Simulation summary

SrCu2O3 (Pmmn), (100) face, 4.0 Å film by PBE => ionization energy 4.49 eV